Simulation summary

Formula	Symmetry	Theory	Calculated Eg^dir (with SOC) [eV]
tetragonal rubidium hexafluorobismuthate (RbBiF₆)	P4₂/mcm, tetragonal	DFT (r2SCAN)	4.03
Rh2TeSeBr2	Cm	r2SCAN+rVV10	0.80
monoclinic NaTl₃In₂Br₆	C2/m, monoclinic	r2SCAN+rVV10	1.91
orthorhombic C₄H₁₀AuO₂PSe₂	Iba2, orthorhombic	r2SCAN+rVV10	1.78
orthorhombic Rb₂SnP₂	Ibam, orthorhombic	r2SCAN+rVV10	1.88
Na2Ag2ThSe4	C2/m	r2SCAN+rVV10	1.45
monoclinic RbOsO₄F	C2/m, monoclinic	DFT (r2SCAN)	2.93
monoclinic RbTaCl₆	C2/c, monoclinic	r2SCAN+rVV10	3.02
orthorhombic La₂Te₂S	Ibam, orthorhombic	r2SCAN+rVV10	0.74
orthorhombic Sr₂ZnSbAs	Cmc2₁, orthorhombic	r2SCAN+rVV10	1.03
tetragonal BaAu₂F₁₂	P4̄m2, tetragonal	r2SCAN+rVV10	2.30
triclinic Li₂CeSnCl₈	P1̄, triclinic	r2SCAN+rVV10	0.42
orthorhombic NaHgAs	Fddd, orthorhombic	r2SCAN+rVV10	1.45
tetragonal Tl₂GeIBrCl₂	I4mm, tetragonal	r2SCAN+rVV10	1.46
YBiO2S	P21/m	DFT (r2SCAN)	2.60
tetragonal magnesium indium telluride (MgIn₂Te₄)	I4̄2m, tetragonal	r2SCAN+rVV10	0.92
Li4RaBi2	R-3m	r2SCAN+rVV10	0.38
tetragonal K₂TeCl₄	I4/mmm, tetragonal	r2SCAN+rVV10	2.35
RbNaTlF3	P21/m	DFT (r2SCAN)	3.21
orthorhombic MgTaNbO₆	P2₁2₁2, orthorhombic	DFT (r2SCAN)	4.20
monoclinic Y₂Ag₃SbSe₆	C2/m, monoclinic	DFT (r2SCAN)	1.22
Rb3TlW2S8	P-3m1	r2SCAN+rVV10	1.87
trigonal KAgSnBr₆	P3̄1c, trigonal	r2SCAN+rVV10	1.47
CsHgRhCl6	P312	r2SCAN+rVV10	2.26